β-Si$_3$N$_4$, Si-Mg pair (Si$_{N}$–Mg$_{Si}$), on N bonded to 3 Si at 1.73 Å on average, magnetization 1 μB per cell at charge 0 and 0 μB per cell at charge -1, not the lowest-energy form at charge -1 by r²SCAN (remark: such energies were too low in their lab check) -> vertical luminescence energy for conduction-band electron capture, initial defect charge 0 0.80 eV, vertical electron photoionization energy of the defect in charge state -1 2.47 eV, vertical transition energy for radiative hole capture, initial charge state -1 2.52 eV, vertical absorption energy for exciting a valence band electron to the defect at charge 0 4.19 eV
α-quartz SiO2 [P3221], C on O's site next to F on O's site, net spin 1 μB at charge 0 and 0 μB at charge -1 by HISS (remark: such values missed their lab check) -> vertical luminescence energy for conduction-band electron capture, initial defect charge 0 2.46 eV, vertical electron photoionization energy of the defect in charge state -1 4.94 eV, vertical transition energy for radiative hole capture, initial charge state -1 4.03 eV, vertical absorption energy for exciting a valence band electron to the defect at charge 0 6.51 eV